First-principles data

According to LAK on r²SCAN geometries, Zn$_{2}$SnO$_{4}$ (P$_{4122}$) doped to 1.5×10²¹ cm⁻³ with Al on the Zn sublattice (6.25% of sites) (ordered neutral dopants, site CN = 6 (O neighbors), undoped-host lattice (r2SCAN), site sym. 2, w/o SOC) (remark: not checked against measurements) has an impurity scattering potential for electrons (rms matrix element times cell volume) at q = 0.81 Å⁻¹ and 1.69 eV from the conduction band edge of 10 eV Å³. At the TASK on r²SCAN geometries level, SnO2 (P42/mnm) with Mn on 4.17% of the Sn sites (1.1×10²¹ cm⁻³) (periodic array of neutral dopants, at the undoped r2SCAN lattice, no spin-orbit coupling) (remark: not checked against measurements) shows an impurity scattering potential for electrons (rms matrix element times cell volume) at q = 0.65 Å⁻¹ and 1.50 eV from the conduction band edge of 81 eV Å³. At the TASK on r²SCAN geometries level, Nb-doped MgZnO$_{2}$ (Pmc2₁) with 3.12% of the Zn sites replaced by Nb (6.6×10²⁰ cm⁻³) (ordered alloy supercell, periodic charge-neutral doping, pristine r2SCAN lattice constants, SOC not included) (remark: not checked against measurements) shows an impurity scattering potential for electrons (rms matrix element times cell volume) at q = 0.56 Å⁻¹ and 0.78 eV from the conduction band edge of 87 eV Å³. According to LAK on r²SCAN geometries, heavily sulfur-doped GaSb (F-43m, 1.1×10²¹ dopant atoms/cm³ on 6.25% of the antimony sites) (periodic doping, neutral charge state, lattice vectors held at pristine r2SCAN+rVV10 values, SOC off) (remark: not checked against measurements) has an impurity scattering potential for electrons (rms matrix element times cell volume) at q = 1.03 Å⁻¹ and 0.17 eV from the conduction band edge of 98 eV Å³. According to LAK on r²SCAN geometries, cubic In$_{2}$O$_{3}$ (space group Ia-3) in which S replaces 1.04% of the O atoms (4.8×10²⁰ cm⁻³) (periodic dopants in charge state q = 0, undoped lattice parameters from r2SCAN, w/o SOC) (remark: not checked against measurements) has an impurity scattering potential for electrons (rms matrix element times cell volume) at q = 0.54 Å⁻¹ and 0.99 eV from the conduction band edge of 24 eV Å³. According to LAK on r²SCAN geometries, cubic SrTiO3 (Pm-3m) with Zr on 3.7% of the Ti sites (6.2×10²⁰ cm⁻³) (periodic array of neutral dopants, at the undoped r2SCAN lattice, no spin-orbit coupling) (remark: not checked against measurements; forms that distort the whole host were lower) has an impurity scattering potential for electrons (rms matrix element times cell volume) at q = 0.54 Å⁻¹ and 0.04 eV from the conduction band edge of 44 eV Å³. According to TASK on r²SCAN geometries, heavily antimony-doped InP (F-43m, 1.2×10²¹ dopant atoms/cm³ on 6.25% of the phosphorus sites) (periodic doping, neutral charge state, lattice vectors held at pristine r2SCAN+rVV10 values, SOC off) (remark: not checked against measurements) has an impurity scattering potential for electrons (rms matrix element times cell volume) at q = 1.07 Å⁻¹ and 0.81 eV from the conduction band edge of 44 eV Å³. According to r2SCAN meta-GGA, MgZnO$_{2}$ (Pmc21) with In replacing 6.25% of the Mg atoms, i.e. 1.3×10²¹ In atoms per cm³ (ordered alloy supercell, periodic charge-neutral doping, pristine r2SCAN lattice constants, SOC not included) (remark: not checked against measurements) has an impurity scattering potential for electrons (rms matrix element times cell volume) at q = 0.74 Å⁻¹ and 1.26 eV from the conduction band edge of 190 eV Å³. At the HSE06 on r²SCAN geometries level, CdSe:Cl (wurtzite, P63mc) with Cl_Se on 6.25% of the Se sublattice, 1.1×10²¹ cm⁻³ (periodic doping, neutral charge state, lattice vectors held at pristine r2SCAN+rVV10 values, SOC off) (remark: not checked against measurements) shows an impurity scattering potential for electrons (rms matrix element times cell volume) at q = 0.45 Å⁻¹ and 0.98 eV from the conduction band edge of 61 eV Å³. At the r2SCAN meta-GGA level, heavily doped GaAs (F-43m) with 1.56% substitution of Ga by Sc ([Sc] = 3.4×10²⁰ cm⁻³) (periodic dopants in charge state q = 0, undoped lattice parameters from r2SCAN, w/o SOC) (remark: not checked against measurements) shows an impurity scattering potential for electrons (rms matrix element times cell volume) at q = 0.96 Å⁻¹ and 0.43 eV from the conduction band edge of 50 eV Å³. According to HSE06 on r²SCAN geometries, As-substituted InGaZnO$_{4}$ (R3m, 11.1% of the Zn sublattice, 1.4×10²¹ cm⁻³) (Ga/Zn layered crystal (distinct Ga and Zn layers), neutral dopant superlattice, pristine r2SCAN lattice constants, dopant site symmetry 1, without spin-orbit coupling) (remark: not checked against measurements; another form is close in energy, and other methods may prefer it) has an impurity scattering potential for electrons (rms matrix element times cell volume) at q = 0.73 Å⁻¹ and 1.51 eV from the conduction band edge of 92 eV Å³. At the TASK on r²SCAN geometries level, heavily doped GaAs (F-43m) with 3.12% substitution of Ga by Tl ([Tl] = 6.9×10²⁰ cm⁻³) (periodic dopants in charge state q = 0, undoped lattice parameters from r2SCAN, w/o SOC) (remark: not checked against measurements) shows an impurity scattering potential for electrons (rms matrix element times cell volume) at q = 0.96 Å⁻¹ and 0.42 eV from the conduction band edge of 16 eV Å³. At the HSE06 on r²SCAN geometries level, MgZnO$_{2}$ (Pmc21) with In replacing 12.5% of the Zn atoms, i.e. 2.6×10²¹ In atoms per cm³ (ordered alloy supercell, periodic charge-neutral doping, pristine r2SCAN lattice constants, SOC not included) (remark: not checked against measurements) shows an impurity scattering potential for electrons (rms matrix element times cell volume) at q = 0.96 Å⁻¹ and 1.88 eV from the conduction band edge of 140 eV Å³. According to TASK on r²SCAN geometries, Hf-doped InGaZnO$_{4}$ (R3m, 4% of In sites, 4.9×10²⁰ cm⁻³) (Ga and Zn in different layers, q = 0 dopant with periodic images, r2SCAN lattice of the undoped host, site point group 3m, no SOC) (remark: not checked against measurements; another form is close in energy, and other methods may prefer it) has an impurity scattering potential for electrons (rms matrix element times cell volume) at q = 0.50 Å⁻¹ and 0.80 eV from the conduction band edge of 17 eV Å³. At the TASK on r²SCAN geometries level, Sb-substituted InGaZnO$_{4}$ (R3m, 11.1% of the Zn sublattice, 1.4×10²¹ cm⁻³) (crystal with separate Ga and Zn layers, neutral dopants in a periodic supercell, undoped r2SCAN lattice parameters, C$_{s}$ site symmetry, without SOC) (remark: not checked against measurements; another form is close in energy, and other methods may prefer it) shows an impurity scattering potential for electrons (rms matrix element times cell volume) at q = 0.73 Å⁻¹ and 1.51 eV from the conduction band edge of 150 eV Å³. At the TASK on r²SCAN geometries level, rutile GeO$_{2}$ (P42/mnm) with a 2.08% Sn fraction on the Ge sublattice (7.5×10²⁰ cm⁻³) (periodic dopants in charge state q = 0, undoped lattice parameters from r2SCAN, w/o SOC) (remark: not checked against measurements) shows an impurity scattering potential for electrons (rms matrix element times cell volume) at q = 0.62 Å⁻¹ and 1.07 eV from the conduction band edge of 11 eV Å³. At the TASK on r²SCAN geometries level, heavily doped GaAs (F-43m) with 1.56% substitution of Ga by Zr ([Zr] = 3.4×10²⁰ cm⁻³) (periodic dopants in charge state q = 0, undoped lattice parameters from r2SCAN, w/o SOC) (remark: not checked against measurements) shows an impurity scattering potential for electrons (rms matrix element times cell volume) at q = 0.96 Å⁻¹ and 0.43 eV from the conduction band edge of 59 eV Å³. According to r2SCAN meta-GGA, Y-substituted InGaZnO$_{4}$ (R3m, 11.1% of the In sublattice, 1.4×10²¹ cm⁻³) (crystal with separate Ga and Zn layers, neutral dopants in a periodic supercell, undoped r2SCAN lattice parameters, without SOC) (remark: not checked against measurements) has an impurity scattering potential for electrons (rms matrix element times cell volume) at q = 0.73 Å⁻¹ and 1.51 eV from the conduction band edge of 26 eV Å³. At the LAK on r²SCAN geometries level, α-Ga$_{2}$O$_{3}$ (R-3c) containing 1.3×10²¹ cm⁻³ substitutional Si on Ga sites (3.12% site fraction) (periodic dopants in charge state q = 0, undoped lattice parameters from r2SCAN, w/o SOC) (remark: not checked against measurements) shows an impurity scattering potential for electrons (rms matrix element times cell volume) at q = 0.70 Å⁻¹ and 1.31 eV from the conduction band edge of 20 eV Å³. According to HSE06 on r²SCAN geometries, AlN (space group P63mc) doped with 1.3×10²¹ cm⁻³ B (2.78% of the Al sublattice) (periodic dopants in charge state q = 0, undoped lattice parameters from r2SCAN, w/o SOC) (remark: not checked against measurements) has an impurity scattering potential for electrons (rms matrix element times cell volume) at q = 0.63 Å⁻¹ and 0.80 eV from the conduction band edge of 38 eV Å³. At the LAK on r²SCAN geometries level, Nb-doped InGaZnO$_{4}$ (R3m, 4% of Ga sites, 4.9×10²⁰ cm⁻³) (crystal with separate Ga and Zn layers, neutral dopants in a periodic supercell, undoped r2SCAN lattice parameters, C$_{s}$ site symmetry, without SOC) (remark: not checked against measurements) shows an impurity scattering potential for electrons (rms matrix element times cell volume) at q = 0.50 Å⁻¹ and 0.80 eV from the conduction band edge of 4 eV Å³. At the r2SCAN meta-GGA level, heavily doped InAs (F-43m) with 1.56% substitution of In by Ga ([Ga] = 2.8×10²⁰ cm⁻³) (periodic doping, neutral charge state, lattice vectors held at pristine r2SCAN+rVV10 values, SOC off) (remark: not checked against measurements) shows an impurity scattering potential for electrons (rms matrix element times cell volume) at q = 0.45 Å⁻¹ and 1.25 eV from the conduction band edge of 62 eV Å³. According to r2SCAN meta-GGA, heavily doped GaSb (F-43m) with 3.12% substitution of Ga by Ge ([Ge] = 5.5×10²⁰ cm⁻³) (periodic doping, neutral charge state, lattice vectors held at pristine r2SCAN+rVV10 values, SOC off) (remark: not checked against measurements) has an impurity scattering potential for electrons (rms matrix element times cell volume) at q = 0.89 Å⁻¹ and 0.14 eV from the conduction band edge of 130 eV Å³. At the LAK on r²SCAN geometries level, heavily doped InSb (F-43m) with 3.12% substitution of In by Al ([Al] = 4.5×10²⁰ cm⁻³) (periodic doping, neutral charge state, lattice vectors held at pristine r2SCAN+rVV10 values, SOC off) (remark: not checked against measurements) shows an impurity scattering potential for electrons (rms matrix element times cell volume) at q = 0.83 Å⁻¹ and 0.74 eV from the conduction band edge of 31 eV Å³.